Computed values

Formula & Symmetry & Case & Functional & Remark & Result \\
\hline
Ga4Se3S & C2/m & sheet, 1 layer & r2SCAN+D3(BJ) & - & average distance from each atom to its closest neighbor 2.407 angstrom; out-of-plane distance between the outermost atoms 4.791 angstrom; unit-cell parameter a 3.711 angstrom; lattice constant b 6.422 angstrom \\
YbCuAs2(100) slab & P4/nmm, #129 & 7.8 Å film & DFT (r2SCAN) & - & average distance from each atom to its closest neighbor 2.532 angstrom; slab thickness between the outermost nuclei 6.541 angstrom; minimum atomic pair distance r_min 2.301 angstrom \\
lead(II) selenate (PbSeO4) & P21/c, #14 & (001)-oriented surface, 10.5 Å film & hybrid DFT (HSE06) & - & average distance from each atom to its closest neighbor 1.781 angstrom; slab thickness between the outermost nuclei 10.09 angstrom; minimum atomic pair distance r_min 1.619 angstrom \\
Rb2TiBr4I2(010) slab & C2/m, #12 & 7.5 Å film & hybrid DFT (HSE06) & - & average distance from each atom to its closest neighbor 2.801 angstrom; slab thickness between the outermost nuclei 7.297 angstrom; minimum atomic pair distance r_min 2.450 angstrom \\
PtOF2 & Pca21, #29 & isolated sheet, 2 layers & HSE06+D3 & - & average distance from each atom to its closest neighbor 1.930 angstrom; out-of-plane distance between the outermost atoms 13.36 angstrom; average interlayer distance d 7.640 angstrom \\
KAg2SbSe4(100) slab & I-42m, #121 & 17.5 Å film & hybrid DFT (HSE06) & doubtful: the cells may differ in a second way, such as a distortion that only some of them made, so their differences needn't come from the stated change & average distance from each atom to its closest neighbor 2.628 angstrom \\
CaNiSiGe2(100) slab & I4mm, #107 & 6.3 Å film & DFT (r2SCAN) & - & average distance from each atom to its closest neighbor 2.473 angstrom; slab thickness between the outermost nuclei 4.470 angstrom; minimum atomic pair distance r_min 2.249 angstrom \\
Pd8Au2Te(110) slab & C2/m, #12 & 3.9 Å film & DFT (r2SCAN) & - & average distance from each atom to its closest neighbor 2.666 angstrom; slab thickness between the outermost nuclei 3.250 angstrom; minimum atomic pair distance r_min 2.610 angstrom \\